DFT results

| Compound | Symmetry | System | Theory | Remark | Surface energy [J/m2] |
|---|---|---|---|---|---|
| Li3CuV4O12 | C2 | (111) surface | r2SCAN | - | 0.40 |
| (011) PdSe2I6 surface | P-1 | - | r2SCAN+rVV10 | - | 0.20 |
| (11-2) KSbB2O6 surface | Cc | - | r2SCAN | - | 0.90 |
| (110) NdNi2Bi2 surface | P4/nmm | no spin | r2SCAN | - | 0.77 |
| (311) monoclinic SF6 surface | - | - | r2SCAN+rVV10 | - | 0.12 |
| Na13Pb2 | P-1 | (110) surface | r2SCAN | - | 0.26 |
| (100) Na3SbTe3 surface | P2_13 | - | r2SCAN | perhaps lowered by a distortion | 0.29 |
| (101) Ag2GaBO4 surface | I-4 | - | r2SCAN | - | 0.59 |